First-principles data

Ba₃MnGe₂O₈ [P3̄m1] | LDA+U | maximum atom-resolved spin moment 4.520 μB
Ba2LaRuO6 [P-1], Lu substituting for Ba, 25% Lu | DFT-HSE06 (remark: not the ground state; doubtful: differences from other cells or methods may come from unequal k-meshes, smearings or other settings) | maximum atom-resolved spin moment 1.825 μB
K₃CrH₆ (1 1 0) [Fm3̄m], d_slab = 8.9 Å | BLYP | maximum atom-resolved spin moment 2.679 μB
Ra₂AsI [R3̄m], Iᵢ⁰, 28-atom host supercell | DFT-HSE06 (remark: doubtful: differences from other cells or methods may come from unequal k-meshes, smearings or other settings) | maximum atom-resolved spin moment 0.624 μB
Pd₂NiAu (1 1 0) [P4/mmm], d_slab = 7.9 Å | DFT-HSE06 | maximum atom-resolved spin moment 1.524 μB
potassium chromium disulfide (KCrS₂) [P3̄m1], (101̄0) slab, d_slab = 12.4 Å | DFT-HSE06 | maximum atom-resolved spin moment 3.103 μB
BaCoO2 [P3121], (10-10) surface, 16.4 Å film | DFT-r2SCAN | maximum atom-resolved spin moment 2.455 μB
CdI2-type tin diselenide, Co_Sn, substitution level 1/9 | r2SCAN0 | maximum atom-resolved spin moment 0.527 μB
NpSeO₅ [P2₁/m] | PBEsol+SOC | maximum atom-resolved spin moment 0.814 μB | largest absolute orbital contribution to an atom's magnetic moment 1.171 μB
Ca₂CuF₈ (1 0 0) [C2/m], d_slab = 13.3 Å | DFT-r2SCAN | maximum atom-resolved spin moment 0.651 μB
chromium silicon telluride (CrSiTe₃) [R3̄], 2D form, 2-layer | rSCAN | maximum atom-resolved spin moment 3.311 μB
Ta₃MnGa₂C₂ [P3m1] | DFT-HSE06 | maximum atom-resolved spin moment 2.954 μB